Q: What does PBEsol give for the (110) half-Heusler NiZnSb surface (spin polarization neglected)?
A: The work function is 4.67 eV.

Q: What does PBEsol give for the (131) surface of C54 TiSi2 (Fddd)?
A: The work function is 4.18 eV.
In the lab, TiSi2 (Fddd) shows a work function of 3.95 eV.

Task: estimate the r2SCAN result for the (0001) surface of LiCaNi2Ge2 (P-3m1) (no spin).
Answer: work function 2.20 eV

Task: estimate the PBEsol result for the (110) surface of Ti6AuIn (Pm-3).
Answer: work function 3.64 eV

Q: What does r2SCAN give for the (113) monoclinic Co3Pt8 surface (C2/m)?
A: The work function is 5.33 eV.

Task: estimate the PBEsol result for the (001) tetragonal DyB2C2 surface (P4/mbm).
Answer: work function 3.21 eV

Task: estimate the r2SCAN result for the (210) orthorhombic Tb2Al surface (Pnma).
Answer: work function 3.51 eV

Q: What does r2SCAN give for the (10-13) hexagonal TiMoN2 surface (P6_3/mmc)?
A: The work function is 3.49 eV.

Task: estimate the r2SCAN result for the (11-22) γ-pentaniobium trisilicide surface.
Answer: work function 4.12 eV

Task: estimate the r2SCAN result for the (021) orthorhombic Os2Ge3 surface (Pbcn).
Answer: work function 4.63 eV

Q: What does r2SCAN+rVV10 give for the (001) tetragonal V5Ru2Os surface (I4/mmm)?
A: The work function is 3.73 eV.

Task: estimate the r2SCAN result for the (10-10) surface of ScCrC2 (P63/mmc).
Answer: work function 3.18 eV